DFT results

hexagonal La$_{2}$O$_{3}$, niobium-for-lanthanum substitution (NbLa)
functional: DFT-HSE06
Nb–O nearest-neighbour bond length for charge -2: 1.90 angstrom
off-centre displacement of the Nb atom at charge -2: 0.70 angstrom

monoclinic HfO$_{2}$(-111) hydroxylated to 2.3 bridged and 2.3 terminal OH groups/nm², surface Hf atom (bonded to 6 O, and to N of the adsorbate; 1.6 Å below the adsorbate-free surface's top heavy atom) beside the adsorbed product of the step O-H* + SiMe2(NMe2)2 → O-SiMe2(NMe2)* + HNMe2, surface coverage 0.76 nm⁻²
functional: HSE06 ΔSCF on r2SCAN+rVV10 geometries
remark: its lab check passed, but had no case like this; its calibration, in a metal, may not carry over; the product may have lower forms; less sure for a transition metal in a compound
E$_{B}$(Hf 4f7/2) (adsorbate-free surface E$_{vac}$ = 0, calibrated to one experimental line): 21.52 eV

monoclinic ZrO$_{2}$, space group P21/c, doped with lanthanum (6.25% of cation sites) and containing 1.56% compensating oxygen vacancies, epitaxially strained to the (001) plane of the polar phase at +2% biaxial strain, in its own lowest-energy orientation, single Zr$_{30}$La$_{2}$O$_{63}$ SQS
functional: DFT (LDA)
remark: not checked against measurements
ε$_{r}$^S (static, mean): 20.6
out-of-plane static dielectric constant at constant strain, long and twofold axes lying in the film plane: 24.0
average high-frequency dielectric constant ε$_{∞}$: 5.23
smallest principal component of the clamped static dielectric tensor: 17.4
median principal value of the static relative permittivity tensor, constant strain: 20.4
highest principal static relative permittivity at constant strain: 24.1

V_O in a-In-Ga-Zn-O (In:Ga:Zn = 1:2:1), 6-site average, 1 In + 2 Ga around O, E$_{F}$ = E$_{CBM}$, chemical potential from ½O$_{2}$
functional: DFT-HSE06
remark: a learned potential made the glass; not checked against measurements
E$_{form}$, charge state +2: 3.39 eV

gaseous BN⁻, doublet, anion of: boron mononitride
functional: ωB97X-D3(BJ)
Hirshfeld atomic charge of B: -0.30 e
Hirshfeld atomic charge of N: -0.70 e
B Hirshfeld spin population: 0.89
N Hirshfeld spin population: 0.11

low-density a-InGaZnO$_{4}$ (ρ = 5.53 g/cm³), O atom (bonded to 2 In and 1 Ga at 1.89 to 2.20 Å), quenched structure 1, no defects
functional: r2SCAN with semicore states
remark: such values missed their lab check; a learned potential made the glass
¹⁷O quadrupole coupling constant (C_Q): 5.22 MHz

NH$_{3}$⁺ + W⁻ ion-pair channel in gas-phase electron–W(NH$_{3}$) collisions
functional: CCSD(T)//ωB97X-D3(BJ)
remark: not checked against measurements
thermodynamic energy threshold E$_{thr}$ at 0 K: 10.09 eV

amorphous indium gallium zinc oxide with an atomic ratio of In:Ga:Zn = 1:3:2, O atom (bonded to 2 In, 1 Ga and 1 Zn; 3.50 Å from the defect) at an O vacancy (charge +2; the missing O was bonded to 2 In, 1 Ga and 1 Zn; nearest metals Ga at 2.1 Å, In at 2.3 Å, Zn at 2.5 Å, In at 2.7 Å and Ga at 3.6 Å)
functional: LAK on r2SCAN geometries
remark: such values missed their lab check; a learned potential made the glass; includes a lasting rearrangement of the glass
¹⁷O quadrupole coupling constant (C_Q): -1.37 MHz